* Nb2GeS in Imm2, no. 44: SevenNet-0 (machine-learned potential) formation energy -0.68 eV per atom
* MoVS2Te2 in P3m1: DFT-LDA density of states within about 0.2 eV of the Fermi level 0.437 states/eV per atom, spin polarisation near the Fermi level -32.87 %, largest spin moment on one atom 0.502 μB
* ordered In0.5Al0.5BN2 in P3m1, no. 156, in the GaAlB2N4 lattice: DFT-LDA density of states within about 0.2 eV of the Fermi level 0.060 states/eV per atom
* PtSSe in P-3m1, P-3m1 order with 25% unlike pairs: r2SCAN+D3(BJ) (remark: doubtful) density of states within about 0.4 eV of the Fermi level 0.152 states/eV per atom
* Zr2BiAs3S12 in Pm: r2SCAN meta-GGA density 3.142 g/cm³, mean distance to the nearest neighbour 2.288 Å, lattice constant a 7.290 Å, lattice constant b 9.464 Å, lattice constant c 7.831 Å, β of the conventional cell 101.7 °
* Pb3S2Se in C2/m, no. 12, [001], [010] shear strain component = +1.5%: DFT (PBE) energy relative to the unstrained cell 0.379 meV/atom, shear stress 0.288 GPa
* Ti4VC5 in R-3m: PET-OMat-S (machine-learned potential) formation energy -0.80 eV per atom
* Ti in P6/mmm, no. 191, (10-10) in-plane biaxial strain of +3%, no out-of-plane cell relaxation: DFT-LDA density of states within about 0.2 eV of the Fermi level 1.086 states/eV per atom